DFT results

Within ωB97M-V/SMD//B3LYP-D4, Hf-N cleavage by F⁻(aq) in HfF3-NHHf(OH)3 (oxidized Hf nitride surface, cluster model) (explicit solvation by 3 further H2O, 1 mol dm⁻³ etchant, mechanism in which the metal first coordinates the new ligand) (remark: this method missed its lab check; includes the metal's uptake of water; the metal may hold too few waters; forms with a further bridge, which can be much lower, were left out) is found to have a complexation free energy at 25 °C (reactant complex minus separated reactants) of -165.7 kJ mol⁻¹, a Gibbs energy of activation Δ‡G for TS1 measured from the isolated reactants (formation of the Hf-F bond, 25 °C) of -151.3 kJ mol⁻¹, a free energy at 25 °C of the intermediate with the bond unbroken and a new non-aqua ligand on the metal centre, relative to the isolated reactants of -240.2 kJ mol⁻¹, a Gibbs free energy of TS2 (Hf–N bond cleavage) relative to the separated reactants at 25 °C of -143.2 kJ mol⁻¹ and a Gibbs free energy of the product complex relative to the separated reactants at 25 °C of -259.8 kJ mol⁻¹.
aqueous-phase Si–N bond breaking by HF in silicon nitride modeled by the SiF3-N(SiH3)2 cluster (no added explicit waters, c(etchant) = 1 mol dm⁻³, via an associative pathway) was studied in LC-ωPBE-D3(BJ)/SMD//B3LYP-D4 (remark: this method missed its lab check), where its complexation free energy at 25 °C (reactant complex minus separated reactants) equals 25.4 kJ mol⁻¹, its Gibbs free energy of the first transition state (Si-F bond formation and H transfer) relative to the separated reactants at 25 °C equals 94.1 kJ mol⁻¹, its ΔG(separated reactants → intermediate adduct) at 25 °C equals -22.7 kJ mol⁻¹, its Gibbs free energy of TS2 (Si–N bond cleavage) relative to the separated reactants at 25 °C equals -7.8 kJ mol⁻¹ and its Gibbs free energy of the product complex relative to the separated reactants at 25 °C equals -12.0 kJ mol⁻¹.